formula; case; theory; remark; gain in potential energy (at 28 fs) [eV]; gain in potential energy (at 34.3 fs) [eV]; gain in potential energy (at 43.5 fs) [eV]; gain in potential energy (at 68.4 fs) [eV]; gain in potential energy (at 108.6 fs) [eV]; gain in potential energy (at 137.6 fs) [eV]
hydroxylated monoclinic HfO2(-111), with 2.3 terminal OH, 2.3 bridging OH and 2.3 H2O per nm²; one impact of a neutral 50 eV Ar atom, incident along the normal, on a line that passes 1.16 Å from H 0.2 Å above the top and 1.18 Å from O 0.3 Å below the top, slab at 0 K, depths below the host's highest atom, negative above it; r2SCAN molecular dynamics; "the total energy wasn't well conserved; one trajectory, not a mean"; 8.79; 18.79; 28.17; 24.52; 27.74; 22.86